## Os2Al3 [I4/mmm], (110) top surface, current along [1-10], single crystal with fully diffuse surfaces
r2SCAN + a Boltzmann size-effect model results
remark: not checked against measurements; its bulk resistivity comes from a calculation that missed its lab check
electrical resistivity at T = 295 K for a square cross-section interconnect line with 5 nm width: 32.5 μΩ cm
electrical resistivity at T = 295 K for a square cross-section interconnect line with 10 nm width: 21.3 μΩ cm
electrical resistivity at T = 295 K for a square cross-section interconnect line with 20 nm width: 15.4 μΩ cm

## LuSi [Cmcm], (011) single crystal, in-plane transport perpendicular to [100], fully diffuse surface scattering (p = 0)
r2SCAN + a Boltzmann size-effect model results
remark: not checked against measurements; its bulk resistivity comes from a calculation that missed its lab check
electrical resistivity at T = 295 K for a square cross-section interconnect line with 5 nm width: 93.8 μΩ cm
electrical resistivity at T = 295 K for a square cross-section interconnect line with 10 nm width: 60.0 μΩ cm
electrical resistivity at T = 295 K for a square cross-section interconnect line with 20 nm width: 43.4 μΩ cm

## Rh2Si [Pnma], (001) top surface, current in that plane and perpendicular to [010], single crystal with fully diffuse surfaces
r2SCAN + a Boltzmann size-effect model results
remark: not checked against measurements; its bulk resistivity comes from a calculation that missed its lab check
electrical resistivity at T = 295 K for a square cross-section interconnect line with 5 nm width: 91.1 μΩ cm
electrical resistivity at T = 295 K for a square cross-section interconnect line with 10 nm width: 75.2 μΩ cm
electrical resistivity at T = 295 K for a square cross-section interconnect line with 20 nm width: 67.4 μΩ cm

## PtPb [P63/mmc], averaged over orientations, single crystal with fully diffuse surfaces
r2SCAN+SOC + a Boltzmann size-effect model results
remark: not checked against measurements; its bulk resistivity comes from a calculation that missed its lab check
electrical resistivity at T = 295 K for a square cross-section interconnect line with 5 nm width: 49.1 μΩ cm
electrical resistivity at T = 295 K for a square cross-section interconnect line with 10 nm width: 35.8 μΩ cm
electrical resistivity at T = 295 K for a square cross-section interconnect line with 20 nm width: 29.3 μΩ cm
electrical resistivity at T = 295 K for a square cross-section interconnect line with 50 nm width: 25.7 μΩ cm

## L12 InMg₃, (001) single crystal, in-plane transport perpendicular to [100], fully diffuse surface scattering (p = 0)
r2SCAN + a Boltzmann size-effect model results
remark: not checked against measurements; its bulk resistivity comes from a calculation that missed its lab check
electrical resistivity at T = 295 K for a square cross-section interconnect line with 5 nm width: 24.6 μΩ cm
electrical resistivity at T = 295 K for a square cross-section interconnect line with 10 nm width: 15.3 μΩ cm
electrical resistivity at T = 295 K for a square cross-section interconnect line with 20 nm width: 10.6 μΩ cm

## FeB-type HfSi, Fuchs–Sondheimer p = 0, no grain-boundary scattering, averaged over orientations
r2SCAN+SOC + a Boltzmann size-effect model results
remark: not checked against measurements; its bulk resistivity comes from a calculation that missed its lab check
electrical resistivity at T = 295 K for a square cross-section interconnect line with 5 nm width: 104 μΩ cm
electrical resistivity at T = 295 K for a square cross-section interconnect line with 10 nm width: 64.6 μΩ cm
electrical resistivity at T = 295 K for a square cross-section interconnect line with 20 nm width: 44.2 μΩ cm
electrical resistivity at T = 295 K for a square cross-section interconnect line with 50 nm width: 32.0 μΩ cm

## Ca₂MgPd₂ [Immm], Fuchs–Sondheimer p = 0, no grain-boundary scattering, averaged over orientations
r2SCAN + a Boltzmann size-effect model results
remark: not checked against measurements; its bulk resistivity comes from a calculation that missed its lab check
electrical resistivity at T = 295 K for a square cross-section interconnect line with 5 nm width: 36.9 μΩ cm
electrical resistivity at T = 295 K for a square cross-section interconnect line with 10 nm width: 22.1 μΩ cm
electrical resistivity at T = 295 K for a square cross-section interconnect line with 20 nm width: 14.6 μΩ cm
electrical resistivity at T = 295 K for a square cross-section interconnect line with 50 nm width: 10.0 μΩ cm

## GaLi₂Rh [F-43m], Fuchs–Sondheimer p = 0, no grain-boundary scattering, averaged over orientations
r2SCAN+SOC + a Boltzmann size-effect model results
remark: not checked against measurements; its bulk resistivity comes from a calculation that missed its lab check
electrical resistivity at T = 295 K for a square cross-section interconnect line with 5 nm width: 26.7 μΩ cm
electrical resistivity at T = 295 K for a square cross-section interconnect line with 10 nm width: 17.4 μΩ cm
electrical resistivity at T = 295 K for a square cross-section interconnect line with 20 nm width: 12.7 μΩ cm
electrical resistivity at T = 295 K for a square cross-section interconnect line with 50 nm width: 9.93 μΩ cm